DFT results

Within r2SCAN, ZrCuGe (space group Pnma) is found to have an average Bader charge of Zr of 1.46 e, an average Bader charge of Cu of -0.41 e and an average Bader charge of Ge of -1.05 e. monoclinic Hf2ZrTaN4 (hafnium zirconium tantalum nitride) (space group No. 10) was studied in r2SCAN, where its reflectance at a wavelength of 450 nm equals 79 %, its reflectance at a wavelength of 550 nm equals 87 %, its reflectance at a wavelength of 633 nm equals 89 % and its reflectance at a wavelength of 650 nm equals 90 %. TiNi (space group P31m) was studied in r2SCAN, where its average Bader charge of Ti equals 1.28 e and its average Bader charge of Ni equals -1.28 e. hexagonal ordered NbTe0.5Se1.5 (space group No. 187) was studied in r2SCAN+rVV10, where its magnetic moment per atom equals 0.28 μ_B/atom.